{"compound": "ordered inverse spinel zinc orthostannate", "space_group": "P4_122, No. 91", "system": "palladium dopant on a zinc site, on the 4a site with 6 O neighbours at a mean 2.13 Å", "method": "r2SCAN meta-GGA", "shortest Pd–O bond length, q = +2 [Å]": 2.01, "off-center distance of the Pd dopant, charge state +2 [Å]": 0.13, "shortest Pd–O bond length, q = +1 [Å]": 2.05, "off-center distance of the Pd dopant, charge state +1 [Å]": 0.12, "shortest Pd–O bond length, q = 0 [Å]": 2.07, "off-center distance of the Pd dopant, charge state 0 [Å]": 0.13}
{"compound": "tetragonal STO", "system": "nickel dopant on a titanium site, charge -1, spin 1/2, about C1 symmetry, nucleus: O with 1 Ni at 1.91 Å, 1 Ti at 1.99 Å and 4 Sr at 2.62 to 2.80 Å, 1.91 Å from the atom with the most spin", "method": "r²SCAN on HSE06 geometries", "remark": "some of the distortion may be the host's own; in a test radical the isotropic part was over 25% off the all-electron value", "¹⁷O isotropic hyperfine coupling constant [MHz]": -11.9, "anisotropic ¹⁷O hyperfine coupling constant b (A∥ = a + 2b) [MHz]": 2.90}
{"compound": "antiparallel (AP) GaSe-type GaTe bilayer, stacked AbbA CbbC from bottom to top", "system": "sites lettered from the bottom, anions in capitals", "method": "r²SCAN+rVV10", "remark": "not checked against measurements", "ΔE relative to AbbA BaaB stacking [meV per unit cell]": 1.42}
{"compound": "clean (111) surface of platinum", "system": "Cl atom (in Cl3Ti; bonded to Ti, and to Pt of the surface; one of 2 alike) of the adsorbed product of the step TiCl4 → TiCl3* + Cl*, coverage 0.94 per nm²", "method": "r²SCAN ΔSCF on r²SCAN+rVV10 geometries", "remark": "its lab check passed, but had no case like this; the program warned about the relaxation's electronic state; the product may have lower forms", "BE(Cl 2p3/2) relative to the Fermi edge with single-line experimental calibration [eV]": 198.16}
{"compound": "gas-phase reaction of RhH(CO)3 with Cl2 giving the oxidative-addition product RhHCl2(CO)3", "method": "ωB97M-V//ωB97X-D3(BJ)", "remark": "this method missed its lab check on activation energies; spin-contaminated", "enthalpy of the singlet transition state relative to the separated reactants at 298 K [kJ/mol]": 85.9}
{"compound": "gaseous SeMe(NHtBu)", "system": "name: (tert-butylamido)(methyl)selenium", "method": "G0W0@ωB97X-D3(BJ)//ωB97X-D3(BJ)", "BE of occupied level 7 (levels counted from the highest, degeneracies grouped) [eV]": 13.2, "BE of occupied level 8 (levels counted from the highest, degeneracies grouped) [eV]": 14.0, "BE of occupied level 9 (levels counted from the highest, degeneracies grouped) [eV]": 14.7, "BE of occupied level 10 (levels counted from the highest, degeneracies grouped) [eV]": 15.4, "BE of occupied level 11 (levels counted from the highest, degeneracies grouped) [eV]": 16.1, "BE of occupied level 12 (levels counted from the highest, degeneracies grouped) [eV]": 18.3}
{"compound": "an O vacancy with added 2 H near the interface of Al-doped HfO2/SiO2 on Si(001)", "system": "0.5 Å into the amorphous SiO2 from interface 2, the first interface of SiO2 with HfO2", "method": "HSE06 hybrid DFT", "remark": "one site in one model; shallow levels aren't counted", "Fermi-level-independent charge state within the band gap of Si [e]": 0.00}
{"compound": "otherwise clean GaN(10-10) surface", "system": "reaction CH3* + H* → CH4(g) (recombinative desorption) at two top atoms that face each other across a trough (Ga-CH3 and N-H), 1.32 nm² cell", "method": "r²SCAN+rVV10", "ZPVE correction to the activation barrier [eV]": -0.14, "zero-point energy correction to the reaction energy to the separated products [eV]": -0.07}
{"compound": "an extra W atom in amorphous Si3N4", "system": "charge 0, mean over cells' lowest sites", "method": "PBEsol on r²SCAN geometries", "remark": "not checked against measurements; a learned potential made the glass; the guest binds to a flaw of the glass in some cells; the glass settled further in some cells", "insertion energy relative to bulk W [eV]": 3.08, "solution energy relative to a free W atom [eV]": -6.07}
{"compound": "(001)-oriented silicon with an otherwise bare 2×1 surface and rebonded SB step edges", "system": "reaction PH2* → PH* + H* (decomposition of an adsorbed fragment; the group's H moves to a surface Si atom that is three or more bonds from its site, and its P atom bonds to a surface Si atom that is bonded to its site) at two neighbouring rebonded atoms at a step's foot (Si-PH2 and Si-H), 4.73 nm² cell", "method": "RPBE//r²SCAN+rVV10", "remark": "not checked against measurements; a bare dimer is flat rather than buckled in some state; the steps were kept buckled, though a level form with spins is lower in some methods", "energy of the products relative to the reactants [eV]": -0.20}
{"compound": "wurtzite BeO", "space_group": "P63mc", "system": "interstitial Au", "method": "DD-RSH-CAM", "remark": "a lower state may be missing; spin-orbit coupling matters here, and is left out; the carriers may be the host's own; less sure for a partly filled d or f shell; the host's gap may be too wide; this method missed its lab check", "E(+3/+2) - E_VBM [eV]": 2.18, "E_CBM - E(+3/+2) [eV]": 9.49, "E(+2/+1) - E_VBM [eV]": 2.99, "E_CBM - E(+2/+1) [eV]": 8.67}
{"compound": "Mg-doped GaAlAs2 (P-4m2, 6.25% of Al sites substituted, 6.8×10²⁰ cm⁻³)", "system": "ordered alloy, periodic array of neutral dopants, at the undoped r2SCAN lattice, no spin-orbit coupling", "method": "HSE06 on r²SCAN geometries", "remark": "not checked against measurements", "EV − EF [eV]": 0.188, "depth of the Fermi level below the CBM [eV]": 1.957}